Simulation summary

- cyclo[CH2CH2CH2CHCHCH] adsorbed on Mo/Si-terminated tetragonal MoSi2(110): rev-vdW-DF2 Bader net charge Q$_{ads}$ -1.27 e, work function change upon adsorption at one adsorbate per 1.25 nm² -0.41 eV, top harmonic vibrational frequency of the adsorbed species 2982 cm⁻¹
- WB$_{4}$ [P6$_{3}$/mmc]: rev-vdW-DF2 top of the phonon spectrum, neglecting LO/TO splitting 937 cm⁻¹, zero-point energy 0.101 eV per atom, molar vibrational entropy at 298 K (per mole of formula units) 53.1 J/(mol K)
- the gas-phase silylation CrO2Cl2 + SiH4 → CrO2(SiH3)Cl + HCl: PW6B95-D3(BJ)//ωB97X-D3(BJ) (remark: not checked against measurements; a lower saddle may exist) enthalpy of activation at 298 K (singlet pathway, from separated reactants) 153.2 kJ/mol
- zinc blende GeSi, sodium substitutional on germanium (NaGe): DD-RSH-CAM (remark: not converged with the cell's size; unreliable, as a larger cell changes the relaxation energy greatly) mean energy of the phonons coupled to hole capture by a centre of charge -2 25 meV
- CaNiGeH [P4/nmm], r2SCAN-optimized geometry: r2SCAN with spin–orbit coupling + Boltzmann transport with a constant relaxation time (remark: the same calculation in r2SCAN missed its lab check on Hall coefficients for a constant mean free path; so anisotropic that a polycrystal's value can lie far from the mean) weak-field ordinary Hall coefficient at 295 K with the magnetic field along the a axis 1.96 ×10⁻¹⁰ m³/C, R$_{H}$ (ordinary, B → 0, B ∥ c, T = 295 K, negative if electron-like) -0.954 ×10⁻¹⁰ m³/C, orientationally averaged weak-field ordinary Hall coefficient at 295 K 0.985 ×10⁻¹⁰ m³/C
- non-crystalline AlN, reaction Al-N + H2 → Al-H + H-N of one molecule with one Al-N bond, attack at the Al of one AlN4 unit, on a typical 1.9 Å bond whose leaving N is shared by 4 Al at 112°, 116° and 121° to it: r2SCAN on r2SCAN+rVV10 geometries (remark: barely checked against measurements; a learned potential made the glass; probably about 0.2 eV too low, to judge by coupled cluster on molecules; the search is unsure in glasses with a metal; the attacked bond doesn't fully break) transition-state energy relative to the gas-phase molecule and pristine glass 2.47 eV, energy barrier relative to the most stable pre-reaction complex at the bond 1.18 eV
- Ta-O bond breaking by F⁻(aq) in Ta$_{2}$O$_{5}$ modeled as a TaO(OH)$_{2}$-OTaO(OH)$_{2}$ cluster, 3 added explicit waters, c(etchant) = 1 mol/L, via initial addition of the new group to the metal: PBE0-D3(BJ)/SMD//B3LYP-D4 (remark: this method missed its lab check; the metal has fewer neighbors than in many solids, so may react far more easily than its film; the metal may hold too few waters; ωB97M-V's barriers on metals are below measured ones; forms with a further bridge, which can be much lower, were left out) Gibbs free energy barrier at 25 °C (largest rise from the reactants or any preceding minimum) 52.4 kJ/mol, log10 of the pseudo-first-order Eyring rate constant per bond in s⁻¹ at 25 °C and 1 mol/L etchant 3.6
- m-ZrO$_{2}$ (space group P21/c) with substitutional Gd at 6.25% of cation sites and F at 3.12% of anion sites, zero stress, one Zr$_{30}$Gd$_{2}$O$_{62}$F$_{2}$ special quasirandom structure (SQS): DFT (PBEsol) (remark: not checked against measurements) smallest pseudocubic lattice constant 5.160 Å, pseudocubic lattice parameter b$_{pc}$, with a$_{pc}$ ≤ b$_{pc}$ ≤ c$_{pc}$ 5.222 Å, pseudocubic long-axis length 5.326 Å
- amorphous InGaZnO$_{4}$ (a-InGaZnO$_{4}$), O atom (bonded to 2 In and 1 Ga; 3.42 Å from the defect) at an O vacancy holding two H (charge +2; as one H on metal and a hydroxyl; the missing O was bonded to 1 In and 2 Ga; nearest metals Ga at 1.9 Å, Ga at 2.1 Å, In at 2.3 Å, Zn at 2.9 Å and Zn at 3.1 Å): DFT (r2SCAN) (remark: such values missed their lab check; a learned potential made the glass; includes a lasting rearrangement of the glass) NQCC C_Q for ¹⁷O 4.32 MHz, electric field gradient asymmetry parameter 0.61
- gaseous InMe2(CH2SiMe3), name: dimethyl(trimethylsilylmethyl)indium: ωB97M-V//ωB97X-D3(BJ) In(5p) character of the attached electron's orbital at the anion's equilibrium geometry 56 %, In(5s) character of the attached electron's orbital at the anion's equilibrium geometry 18 %, C(2p) character of the attached electron's orbital at the anion's equilibrium geometry 10 %, H(1s) character of the attached electron's orbital at the anion's equilibrium geometry 5 %, portion of the geometry-optimised anion's extra-electron orbital falling outside the shells occupied in the free atoms 6 %, RMS orbital radius of the additional electron in the relaxed negative ion 2.4 Å
- InP [F-43m], intrinsic stacking fault on (111), under 3% compressive strain along the plane's normal, counting the work against that constant stress, repeated every 46 Å: HSE06 on r2SCAN geometries (remark: not checked against measurements; a shift away from the gap comes only from the repetition) calculated narrowing of the energy gap E$_{g}$ -0.026 eV, ΔE$_{v}$ relative to the perfect crystal -0.009 eV, CBM shift relative to the perfect crystal 0.017 eV
- cluster of 3 copper atoms on the ruthenium (0001) surface with a quarter monolayer of oxygen ordered (2×2) in hcp hollow sites, most stable structure located, not reacted with the substrate: r2SCAN+rVV10 (remark: this method missed its lab check; the slab's magnetism may be an artefact) energy per atom to break the cluster up completely into isolated adatoms on the surface 0.38 eV, detachment energy of one atom to an isolated adatom 0.76 eV, energy per metal atom referenced to the bulk phase of the metal 0.60 eV, cluster binding energy per atom with respect to atoms in vacuum (> 0 if bound) 3.54 eV
- *CH$_{3}$C(N)CH$_{2}$O → *CH$_{3}$C(N)CHO + *H over Cu(111): harmonic transition-state theory on optB88-vdW//rev-vdW-DF2 (remark: the same calculation in rev-vdW-DF2 missed its lab check on barriers) log10 of the forward rate coefficient in s⁻¹ at 200 °C 3.7, log10 of the forward rate coefficient in s⁻¹ at 300 °C 5.2, log10 of the forward rate coefficient in s⁻¹ at 400 °C 6.4, log₁₀(k_−1/s⁻¹), reverse step, per site with θ = 1 for each reacting adsorbate, T = 300 °C 6.0
- zinc blende Al$_{0.75}$Sc$_{0.25}$N doped with 4.17% La on the cation sites, zero stress, one Al$_{34}$Sc$_{12}$La$_{2}$N$_{48}$ special quasirandom structure (SQS): DFT (PBEsol) (remark: not checked against measurements) unit-cell parameter a 4.541 Å
- Ru$_{2}$Si [Pnma], off-stoichiometric, +0.2 at.% Ru: PBEsol + transition-state theory with r2SCAN vibrations (remark: the same calculation in r2SCAN missed its lab check on diffusion in compounds; a lower path may exist) local Arrhenius slope −k$_{B}$ ∂ln D/∂(1/T) at 300 °C for net-transport, non-tracer D of whole formula units along a 4.77 eV, common logarithm of the a-axis net-transport diffusivity (not the tracer value) of whole formula units in cm²/s at 100 °C -61.1, common logarithm of the a-axis net-transport diffusivity (not the tracer value) of whole formula units in cm²/s at 300 °C -39.0, common logarithm of the a-axis net-transport diffusivity (not the tracer value) of whole formula units in cm²/s at 400 °C -32.8
- In-Ga-Zn oxide (amorphous, 3:1:2 metal atomic ratio), O atom (bonded to 2 In and 2 Ga at 1.87 to 2.42 Å), defect-free, melt-quenched sample 7: LAK on r2SCAN geometries (remark: such values missed their lab check; a learned potential made the glass; the sign means little, as η is near 1) NQCC C_Q for ¹⁷O 2.18 MHz